compound & symmetry & system & theory & remark & calculated band gap [eV] \\
\hline
PbZnSe2 & Pmn21 & on the lattice of HgZnSe2 & TASK & doubtful: a control may not isolate what it is meant to, or may not be quite as described & 1.59 \\